According to DFT-r2SCAN, 119Sn Mössbauer spectroscopy of SnMg2Ag3S6 (C2/m) has a Sn Mössbauer isomer shift with respect to CaSnO3 or SnO2 of 1.34 mm/s, a quadrupole splitting ΔE_Q of Sn of 0.00 mm/s, a principal EFG component V_zz at the Sn site of 0.012 ×10²¹ V/m² and a Sn quadrupolar asymmetry parameter η_Q of 0.71. According to DFT-r2SCAN, InZn4Ba5 (P4/mmm) has an interband imaginary permittivity ε″ at 0.5 eV of 46, an interband imaginary permittivity ε″ at 0.75 eV of 33, an interband imaginary permittivity ε″ at 1 eV of 25, an interband imaginary permittivity ε″ at 1.25 eV of 17, an interband imaginary permittivity ε″ at 1.5 eV of 13 and an interband imaginary permittivity ε″ at 2 eV of 14.